First-principles data

Task: estimate the DD-PBE0 on HSE06 geometries result for a pair made of a Mg substitutional on Al and a Zr substitutional on Al in AlN (charge +1, spin 1/2, about Cs symmetry, nucleus: N with 4 Al at 1.89 Å, 2.9 Å from the atom with the most spin).
Answer: isotropic part of the nitrogen-14 hyperfine tensor 2.28 MHz, ¹⁴N anisotropic hyperfine constant b (A∥ = a + 2b) 3.29 MHz, e²Qq/h (¹⁴N) 0.40 MHz and Voronoi atomic spin population ρ 0.058 electrons

Q: What does r2SCAN on HSE06 geometries give for a pair made of a Ge substitutional on Ga and F in an interstitial position in GaN (charge +1, spin 1/2, about C1 symmetry, nucleus: N with 4 Ga at 1.94 to 1.97 Å, 2.74 Å from the atom with the most spin) (remark: this charge is never the stable one; in a test radical the isotropic part was over 25% off the all-electron value)?
A: The isotropic part of the nitrogen-14 hyperfine tensor is 15.9 MHz and the ¹⁴N anisotropic hyperfine constant b (A∥ = a + 2b) is 4.60 MHz.

Task: estimate the hybrid DFT (HSE06) result for a pair made of a C substitutional on Si and a Hf substitutional on Si in beta-Si₃N₄ (charge -1, spin 1/2, about Cs symmetry, nucleus: N with 1 C at 1.46 Å and 2 Si at 1.74 to 1.78 Å, 1.46 Å from the atom with the most spin, mean of 2 alike).
Answer: isotropic part of the nitrogen-14 hyperfine tensor 1.16 MHz, ¹⁴N anisotropic hyperfine constant b (A∥ = a + 2b) 3.00 MHz, Voronoi atomic spin population ρ 0.059 electrons and integrated p spin density inside the atomic PAW sphere 0.017 electrons